Simulation summary

gas-phase DEA channel BH(AsH₃) + e⁻ → B(AsH₃)⁻ (as loosely bound fragments) + H
functional: PBE0-D3(BJ)//ωB97X-D3(BJ)
remark: not checked against measurements; a ground state's spin is unsure; a species has a lower, rearranged form; the neutral has a lower form
thermochemical threshold Eth(0 K): 2.77 eV

gas-phase dissociative electron attachment e⁻ + Mo(CO)(CNMe) → Mo(CO) + CNMe⁻ (as loosely held pieces), CNMe: methyl isocyanide
functional: ωB97M-V//ωB97X-D3(BJ)
remark: not checked against measurements; a ground state's spin is unsure
thermochemical threshold Eth(0 K): 1.79 eV

gas-phase dissociative electron attachment e⁻ + InHMe2 → InHMe + CH3⁻
functional: ωB97M-V//ωB97X-D3(BJ)
remark: not checked against measurements
thermochemical threshold Eth(0 K): 2.70 eV

gas-phase dissociative electron attachment e⁻ + (SiMe2OMe)2O → CH3OSi(CH3)OSi(CH3)2OCH3 + CH3⁻, parent molecule: 1,3-dimethoxytetramethyldisiloxane
functional: B2GP-PLYP-D3(BJ)//ωB97X-D3(BJ)
remark: not checked against measurements
thermochemical threshold Eth(0 K): 4.02 eV

dissociative electron ionisation of an isolated RhH₃ molecule giving neutral RhH₂, H⁺ and 2 outgoing electrons
functional: ωB97M-V//ωB97X-D3(BJ)
remark: not checked against measurements
thermochemical threshold Eth(0 K): 16.25 eV

gas-phase dissociative ionization e⁻ + Ru(allyl)I(CO) → Ru(allyl)I⁺ + CO + 2 e⁻
functional: r2SCAN-D4//ωB97X-D3(BJ)
remark: not checked against measurements; a ground state's spin is unsure
thermochemical threshold Eth(0 K): 10.10 eV

electron-impact polar dissociation of W(N₂) gas to W⁻ + N₂⁺
functional: B2GP-PLYP-D3(BJ)//ωB97X-D3(BJ)
remark: not checked against measurements; includes a large, rough spin-orbit shift; a ground state's spin is unsure
thermochemical threshold Eth(0 K): 15.29 eV

gas-phase dissociative ionization e⁻ + SiH2MeCl → SiHMeCl + H⁺ + 2 e⁻
functional: ωB97M-V//ωB97X-D3(BJ)
remark: not checked against measurements
thermochemical threshold Eth(0 K): 17.41 eV

gas-phase ion-pair formation e⁻ + PtMe(cod) → Pt(cod)⁺ + CH3⁻ + e⁻, cod: 1,5-cyclooctadiene
functional: r2SCAN-D4//ωB97X-D3(BJ)
remark: not checked against measurements
thermochemical threshold Eth(0 K): 8.72 eV

gas-phase ion-pair formation e⁻ + InMe2(iPr) → InMe2⁻ + iPr⁺ + e⁻
functional: B2GP-PLYP-D3(BJ)//ωB97X-D3(BJ)
remark: not checked against measurements
thermochemical threshold Eth(0 K): 8.35 eV

gas-phase dissociative attachment (e + CoO(OH) → OH + CoO⁻)
functional: B2GP-PLYP-D3(BJ)//ωB97X-D3(BJ)
remark: not checked against measurements; a ground state's spin is unsure
thermochemical threshold Eth(0 K): 2.62 eV

gas-phase dissociative ionization e⁻ + SnPhCl3 → SnCl3 + Ph⁺ + 2 e⁻
functional: B2GP-PLYP-D3(BJ)//ωB97X-D3(BJ)
remark: not checked against measurements
thermochemical threshold Eth(0 K): 11.53 eV